Calculated properties

a-InZnO (In:Zn = 1:1), H atom (of a hydroxyl; nearest O at 0.974 and 2.14 Å; its O has Zn at 2.04 Å (which has 4 O), Zn at 2.12 Å (4 O), In at 2.36 Å (5 O)) at interstitial H (charge -1; as a hydroxyl; nearest metals Zn at 2.3 Å, Zn at 2.5 Å, In at 2.8 Å, Zn at 3.3 Å and In at 3.3 Å)
functional: LAK on r²SCAN geometries
remark: such values missed their lab check, which had only other elements; a learned potential made the glass; it may ionize in a larger cell; metals trap two of the electrons, and in HSE06 such forms are almost never as stable as charge +1
quadrupole coupling C_Q of ²H: 0.279 MHz
field-gradient asymmetry η: 0.05

a-InZnO (In:Zn = 1:5), H atom (neighbours Zn at 1.66 Å (which has 2 O), Zn at 1.69 Å (3 O); nearest O at 2.59 and 2.60 Å) at an O vacancy holding two H (charge 0; as two H on metals; the missing O was bonded to 4 Zn; nearest metals Zn at 1.7 Å, Zn at 2.0 Å, Zn at 2.1 Å, Zn at 2.6 Å and In at 3.1 Å)
functional: LAK on r²SCAN geometries
remark: such values missed their lab check, which had only other elements; a learned potential made the glass
quadrupole coupling C_Q of ²H: 0.047 MHz
field-gradient asymmetry η: 0.64

amorphous mixed oxide of indium, gallium and zinc in the atomic proportions 3:2:1, H atom (of a hydroxyl; nearest O at 1.002 and 1.54 Å; its O has Ga at 1.90 Å (which has 5 O), Zn at 1.95 Å (4 O), In at 2.65 Å (6 O)) at interstitial H (charge -1; as a hydroxyl; nearest metals Ga at 2.4 Å, Ga at 2.5 Å, Zn at 2.5 Å, In at 2.7 Å and In at 2.7 Å)
functional: r²SCAN
remark: such values missed their lab check, which had only other elements; a learned potential made the glass; it may ionize in a larger cell; metals trap two of the electrons, and in HSE06 such forms are almost never as stable as charge +1
quadrupole coupling C_Q of ²H: 0.178 MHz
field-gradient asymmetry η: 0.12

amorphous In-Ga-Zn oxide (In:Ga:Zn = 2:1:3), H atom (neighbours In at 1.88 Å (which has 5 O), In at 2.20 Å (5 O); nearest O at 2.76 and 2.79 Å) at an O vacancy holding one H (charge -1; as H on metal; the missing O was bonded to 2 In, 1 Ga and 1 Zn; nearest metals In at 2.0 Å, In at 2.2 Å, Zn at 2.5 Å, Ga at 3.0 Å and Zn at 3.1 Å)
functional: r²SCAN
remark: such values missed their lab check, which had only other elements; a learned potential made the glass; metals trap two of the electrons, and in HSE06 such forms are almost never as stable as charge +1
quadrupole coupling C_Q of ²H: 0.046 MHz
field-gradient asymmetry η: 0.07

a-InZnO (In:Zn = 2:1), H atom (neighbours In at 1.87 Å (which has 4 O), In at 2.03 Å (5 O); nearest O at 2.34 and 2.46 Å) at interstitial H (charge -1; as H on metal; nearest metals In at 1.9 Å, In at 2.0 Å, Zn at 2.5 Å, Zn at 2.8 Å and In at 3.0 Å)
functional: r²SCAN
remark: such values missed their lab check, which had only other elements; a learned potential made the glass; usually not the lowest form at this charge
quadrupole coupling C_Q of ²H: 0.034 MHz
field-gradient asymmetry η: 0.72

amorphous mixed oxide of indium, gallium and zinc in the atomic proportions 10:1:1, H atom (of a hydroxyl; nearest O at 0.977 and 1.98 Å; its O has In at 2.14 Å (which has 5 O), In at 2.20 Å (6 O)) at interstitial H (charge +1; as a hydroxyl; nearest metals In at 2.6 Å, Ga at 2.7 Å, In at 2.7 Å, In at 3.3 Å and In at 3.4 Å)
functional: HSE06 on r²SCAN geometries
remark: such values missed their lab check, which had only other elements; a learned potential made the glass; includes a lasting rearrangement of the glass
quadrupole coupling C_Q of ²H: 0.261 MHz
field-gradient asymmetry η: 0.09

a-GaZnO (Ga:Zn = 1:5), H atom (neighbours Zn at 1.66 Å (which has 3 O), Zn at 1.67 Å (3 O); nearest O at 2.71 and 2.74 Å) at an O vacancy holding one H (charge +1; as H on metal; the missing O was bonded to 4 Zn; nearest metals Zn at 1.9 Å, Zn at 2.0 Å, Zn at 2.0 Å, Zn at 2.4 Å and Zn at 3.1 Å)
functional: HSE06 on r²SCAN geometries
remark: such values missed their lab check, which had only other elements; a learned potential made the glass
quadrupole coupling C_Q of ²H: 0.059 MHz
field-gradient asymmetry η: 0.56

a-GaZnO (Ga:Zn = 1:2), H atom (neighbours Zn at 1.64 Å (which has 3 O), Zn at 1.67 Å (3 O); nearest O at 2.89 and 2.89 Å) at an O vacancy holding two H (charge +2; as one H on metal and a hydroxyl; the missing O was bonded to 1 Ga and 3 Zn; nearest metals Zn at 1.7 Å, Zn at 2.0 Å, Zn at 2.9 Å, Ga at 3.0 Å and Zn at 3.1 Å)
functional: HSE06 on r²SCAN geometries
remark: such values missed their lab check, which had only other elements; a learned potential made the glass; includes a lasting rearrangement of the glass; the sign means little, as η is near 1
quadrupole coupling C_Q of ²H: 0.049 MHz
field-gradient asymmetry η: 1

amorphous mixed oxide of indium, gallium and zinc in the atomic proportions 1:4:1, H atom (neighbours Ga at 1.52 Å (which has 3 O), In at 2.10 Å (4 O); nearest O at 2.52 and 2.52 Å) at an O vacancy holding one H (charge -1; as H on metal; the missing O was bonded to 1 In and 2 Ga; nearest metals In at 1.7 Å, Ga at 1.9 Å, Ga at 1.9 Å, Ga at 3.2 Å and Ga at 3.6 Å)
functional: r²SCAN
remark: such values missed their lab check, which had only other elements; a learned potential made the glass; metals trap two of the electrons, and in HSE06 such forms are almost never as stable as charge +1
quadrupole coupling C_Q of ²H: 0.098 MHz
field-gradient asymmetry η: 0.13

a-InGaO (In:Ga = 2:1), H atom (of a hydroxyl; nearest O at 0.989 and 1.83 Å; its O has In at 2.20 Å (which has 6 O), In at 2.20 Å (7 O), In at 2.48 Å (6 O)) at interstitial H (charge +1; as a hydroxyl; nearest metals In at 2.5 Å, In at 2.6 Å, Ga at 2.6 Å, In at 3.0 Å and In at 3.3 Å)
functional: r²SCAN
remark: such values missed their lab check, which had only other elements; a learned potential made the glass
quadrupole coupling C_Q of ²H: 0.227 MHz
field-gradient asymmetry η: 0.03

non-crystalline In2O3, H atom (neighbours In at 1.94 Å (which has 5 O), In at 2.08 Å (5 O); nearest O at 2.66 and 2.67 Å) at interstitial H (charge -1; as H on metal; nearest metals In at 1.9 Å, In at 2.1 Å, In at 2.9 Å, In at 3.3 Å and In at 3.4 Å)
functional: r²SCAN
remark: such values missed their lab check, which had only other elements; a learned potential made the glass; usually not the lowest form at this charge
quadrupole coupling C_Q of ²H: 0.050 MHz
field-gradient asymmetry η: 0.09

amorphous mixed oxide of indium, gallium and zinc in the atomic proportions 2:1:2, H atom (of a hydroxyl; nearest O at 0.981 and 2.99 Å; its O has In at 2.16 Å (which has 5 O), In at 2.22 Å (5 O), Zn at 2.33 Å (5 O); H at 1.68 Å) at two interstitial H from a split H2 (charge 0; as one H on metal and a hydroxyl; the metals nearest to either H are Zn at 1.6 Å, In at 2.7 Å, In at 2.8 Å, Zn at 2.8 Å and In at 3.1 Å)
functional: LAK on r²SCAN geometries
remark: such values missed their lab check, which had only other elements; a learned potential made the glass
quadrupole coupling C_Q of ²H: 0.254 MHz
field-gradient asymmetry η: 0.04